Computed values

A free-standing 2D crystal of Pt3S5Te was studied in HSE03, where its theoretical maximum bandgap in the neighbourhood of the Fermi energy equals 1.673 eV and its theoretical highest occupied to lowest unoccupied eigenvalue gap equals 1.673 eV.

Within r2SCAN meta-GGA, BiLu3O3 [C2/m, #12] is found to have a theoretical maximum bandgap in the neighbourhood of the Fermi energy of 0.282 eV and a theoretical highest occupied to lowest unoccupied eigenvalue gap of 0.282 eV.